ZnCuOS [Pmmm] | LDA+U | N(E) within ~0.2 eV of E_F 0.415 states/eV per atom | avg. Fermi velocity v_F 4.333 10⁵ m/s
CaBi2 [Cmcm] | DFT (r2SCAN) (remark: doubtful) | N(E) within ~0.2 eV of E_F 0.370 states/eV per atom